Calculated properties

TiFeNi14 in P4/mmm, (201) surface by r²SCAN → surface energy 2.43 J/m²
MgTi4Co5(110) in P4/mmm, No. 123 by r²SCAN → surface energy 2.24 J/m²
Ti4Ni4Ge7(301) in I4/mmm, No. 139, no spin by GGA-PBEsol → surface energy 1.67 J/m²
KSc2F7(110) in Cmmm, No. 65 by r²SCAN (remark: perhaps lowered by a distortion) → surface energy 1.22 J/m²
Cs3OBr in P63/mmc, (11-21) surface by r²SCAN+rVV10 → surface energy 0.25 J/m²
Cd4ZnTe5 in I-4, (210) surface by r²SCAN+rVV10 → surface energy 0.38 J/m²
TiS (titanium(II) sulfide) in P-6m2, No. 187, (11-20) surface by r²SCAN → surface energy 1.78 J/m²
AsF5 (arsenic pentafluoride) in P63/mmc, No. 194, (11-20) surface by r²SCAN+rVV10 → surface energy 0.10 J/m²
MgPd3P2(311) in C2/m, No. 12 by r²SCAN → surface energy 0.91 J/m²
MgGa2SiN4 in I-42m, (102) surface by r²SCAN → surface energy 2.19 J/m²
Cd2ZnTe3 in Cc, (010) surface by r²SCAN+rVV10 → surface energy 0.39 J/m²
In4GeSb2Te(211) in I-42m, No. 121 by GGA-PBEsol → surface energy 0.48 J/m²
InSb3Se6 in P21/m, (20-1) surface by r²SCAN+rVV10 → surface energy 0.22 J/m²
CrGa4(110) in Pnnm, No. 58 by r²SCAN → surface energy 0.82 J/m²
Bi2(SeO3)2(SeO4) in C2/c, No. 15, (31-1) surface by r²SCAN → surface energy 0.31 J/m²
Li2AgF4 in C2/c, (11-1) surface by r²SCAN → surface energy 0.38 J/m²
Mn2ZnN(001) in Cmcm, No. 63 by r²SCAN → surface energy 1.13 J/m²
ZnIn2GeN4 in I-42m, (110) surface by r²SCAN → surface energy 1.66 J/m²
Ni2In-type MnPtGa(10-13) by r²SCAN → surface energy 1.33 J/m²
CeVO3 in Pnma, (001) surface by r²SCAN → surface energy 1.40 J/m²
MgBeSi2P4(110) in I-4, No. 82 by r²SCAN → surface energy 0.96 J/m²
CsMgBr3 in P63/mmc, (11-20) surface by r²SCAN+rVV10 → surface energy 0.25 J/m²
NbMo5(201) in Cmmm, No. 65 by r²SCAN → surface energy 3.29 J/m²
hexagonal MnNiGa(11-24) in P63/mmc, No. 194 by r²SCAN → surface energy 1.64 J/m²